DFT results

the reaction ZnF* + H* → Zn* + HF* on Rh(111) was studied in rev-vdW-DF2 (remark: the saddle is only one stage's, and another may be higher; DFT didn't follow the whole path), where its transition-state Zn–F bond length for the bond being broken equals 1.95 angstrom, its F-H bond length in the transition state (forming bond) equals 1.33 angstrom, its modulus of the imaginary harmonic frequency of the transition structure on a rigid slab equals 790 1/cm, its q_Bader(ads) at the TS equals 0.27 e and its zero-point energy correction to the forward activation energy equals -0.07 eV. the reaction ZnF* → Zn* + F* on W(110) was studied in rev-vdW-DF2, where its transition-state Zn–F bond length for the bond being broken equals 2.56 angstrom, its modulus of the imaginary harmonic frequency of the transition structure on a rigid slab equals 39 1/cm, its q_Bader(ads) at the TS equals -0.52 e and its zero-point energy correction to the forward activation energy equals -0.01 eV.